Simulation summary

[DFT-r2SCAN] hexagonal SrBi2O6 (strontium bismuth oxide) (P6_3/mcm), (0001) surface, terminated by a half layer of Sr, with 3 O beneath: specific surface energy = 0.73 J/m2
[r2SCAN+rVV10] trigonal Zn2TeSe (P3m1), (10-10) surface, ZnTe-terminated, with ZnSe beneath, from the bulk band edges: electron affinity = 4.34 eV
[r2SCAN+rVV10 with HSE06 band edges] triclinic C20H44Li2N4 (P-1), Vac_H defect, Wyck. 2i, x/a = 0.46, y/b = 0.12, z/c = 0.08: photoluminescence linewidth at 300 K for recombination of a valence-band hole with the defect in charge state -1 = 0.70 eV
[DFT-HSE06] orthorhombic HfO2 (hafnium oxide) (Pca2_1), nearest-neighbor Vac_O–Vac_O pair: net spin magnetic moment ms at defect charge +4 = 0 Bohr magnetons, net spin magnetic moment ms at defect charge +2 = 0 Bohr magnetons, net spin magnetic moment ms at defect charge +1 = 1 Bohr magnetons, net spin magnetic moment ms at defect charge 0 = 0 Bohr magnetons, net spin magnetic moment ms at defect charge -2 = 0 Bohr magnetons, net spin magnetic moment ms at defect charge -4 = 0 Bohr magnetons